We ran r2SCAN+rVV10 on a Si atom (in SiH2; bonded to 2 H, and to N and Si of the surface) of reacted Si2H6 (split into SiH2 (on N and Si), H (on Si) and SiH3 (on N and Si)) on bare (0001) β-Si<sub>3</sub>N<sub>4</sub> (surface coverage 0.67 nm⁻²) (remark: the surface is metastable, as it has a lower form; other products may be lower) and found that its length of the shortest silicon–hydrogen bond is 1.48 angstrom, its longest Si–H bond is 1.49 angstrom, its Si–N(surf) bond length is 1.76 angstrom, its Si–Si bond length to the surface is 2.36 angstrom and its height above the topmost non-hydrogen atom of the adsorbate-free surface is 1.1 angstrom. When a Si atom (in SiH4, which has no bond to the surface; bonded to 4 H) of reacted Si2H6 (split into H3OSi (with OH from the slab, on Ge) and H4Si (with no bond to the surface)) on OH- and H-passivated Ge(100)-2×1 (one of each per dimer, OH lining one side of the row and H the other) (surface coverage 0.78 nm⁻²) is calculated with r2SCAN+rVV10 (remark: other products may be lower), the length of the shortest silicon–hydrogen bond is 1.48 angstrom, the longest Si–H bond is 1.49 angstrom and the height above the topmost non-hydrogen atom of the adsorbate-free surface is 2.0 angstrom. We ran r2SCAN+rVV10 on a Si atom (in SiH3; bonded to 3 H, and to O of the surface) of the adsorbed product of the step O-H* + SiH3(NiPr2) → O-SiH3* + HNiPr2 on HfO<sub>2</sub>(-111) (monoclinic, hydroxylated, 2.3 terminal OH + 2.3 bridging OH + 2.3 H<sub>2</sub>O per nm²) (surface coverage 0.76 nm⁻²) (remark: the product may have lower forms) and found that its length of the shortest silicon–hydrogen bond is 1.48 angstrom, its longest Si–H bond is 1.51 angstrom, its Si–O(surf) bond length is 1.62 angstrom and its height above the topmost non-hydrogen atom of the adsorbate-free surface is 0.8 angstrom. We ran r2SCAN+rVV10 on a Si atom (in a molecule with no bond to the surface; bonded to 2 H and 2 N) of intact adsorbed SiH2(NEt2)2 on hydroxylated α-Al2O3(0001), with 15.3 bridging OH per nm² (coverage 0.73 per nm²) and found that its length of the shortest silicon–hydrogen bond is 1.48 angstrom, its longest Si–H bond is 1.49 angstrom, its bond length d(Si-N) is 1.72 angstrom and its height above the topmost non-hydrogen atom of the adsorbate-free surface is 4.9 angstrom.